DFT results

amorphous HfO2 film surface with an areal OH density of 6.7/nm², inhibitor layer of hexamethyldisilazane (bound by SiMe3(NHSiMe3) + H* → SiC3H9* + SiC3H11N), supercell area of 1.19 nm²
functional: optB88-vdW//r2SCAN+rVV10
remark: r2SCAN+rVV10 missed its lab check on layers' densities and losses; one patch of a glass that a learned potential made; this layer may not form
saturation coverage θ_sat (filled until no sites remain or further molecules gain over 0.5 eV less than the first): 3.3 molecules per nm²

layered hexagonal (held flat) AlN with Gd on 33.3% of the cation sites, clamped to the wurtzite phase's (0001) plane at -2% biaxial strain, one quasi-random Al32Gd16N48 cell
functional: r2SCAN+rVV10
ECN(Al): 3.4
mean bond distance of Al to its bonded neighbours: 1.830 Å
ECN(Gd): 3.9
mean bond distance of Gd to its bonded neighbours: 2.219 Å
ECN(N): 2.7
mean bond distance of N to its bonded neighbours: 1.856 Å